Calculated properties

Task: estimate the r2SCAN+SOC result for CSiSn (Imm2).
Answer: atomic volume 17.1 Å³ per atom

Q: What does vdW-DF-cx give for CdPbS₂ (cadmium lead sulfide) (P4/mmm)?
A: The atomic volume is 23.0 Å³ per atom.

Q: What does MACE-MPA-0 (machine-learned potential) give for BaGeP₂S₈ (C2/m)?
A: The atomic volume is 24.5 Å³ per atom.

Task: estimate the PBEsol result for MoSi2-type AlAu₂ (I4/mmm) (+3% (110) biaxial strain).
Answer: atomic volume 16.5 Å³ per atom

Q: What does r2SCAN give for intermetallic ZrNi₄Ag (F4̄3m) (+2.4% (001) biaxial strain)?
A: The atomic volume is 13.3 Å³ per atom.

Q: What does r2SCAN+rVV10 give for intermetallic Sc₂MnNi₂Sn (P3̄m1)?
A: The atomic volume is 16.2 Å³ per atom.

Task: estimate the rev-vdW-DF2 result for SrRu₂O₆ (strontium ruthenium oxide) (P3̄1m).
Answer: atomic volume 13.6 Å³ per atom

Task: estimate the r2SCAN result for MoSi2-type AlCr₂ (uniaxially strained by +1% along [100]).
Answer: atomic volume 12.4 Å³ per atom

Task: estimate the r2SCAN result for MgSn4Se5 (R-3m) (+0.5% biaxial strain in the (0001) plane).
Answer: atomic volume 26.2 Å³ per atom

Q: What does PET-OMat-S (machine-learned potential) give for intermetallic Ti₄W (I4/m)?
A: The atomic volume is 17.0 Å³ per atom.

Task: estimate the r2SCAN result for EuSeSnTe (R3̄m).
Answer: atomic volume 31.2 Å³ per atom

Q: What does r2SCAN give for intermetallic ZrV₂Al₂ (P4/mbm)?
A: The atomic volume is 16.1 Å³ per atom.

Task: estimate the MACE-MPA-0 (machine-learned potential) result for SrPbHf2O6 (Imm2) (+2% uniaxial strain along [001]).
Answer: atomic volume 14.2 Å³ per atom

Task: estimate the HISS result for Au₂MgMnN₂Pt₄ (I4/mmm) (remark: not the ground state).
Answer: atomic volume 14.0 Å³ per atom

Q: What does PBEsol give for Sr₄Zr₃PbO₁₂ (strontium zirconium lead oxide) (P1̄)?
A: The atomic volume is 13.9 Å³ per atom.

Q: What does HSE06 give for NaAg4Br5 (I4/mmm) (+1.6% biaxial strain in the (001) plane)?
A: The atomic volume is 25.5 Å³ per atom.